Task: estimate the WC result for La2CoVS6 in P4/mmm (remark: doubtful).
Answer: net magnetic moment μ 0.16 μB/atom

Q: What does rVV10 give for MgGe2PbO5 in P3m1 (at 2 GPa)?
A: The V/N is 14.4 A^3/atom.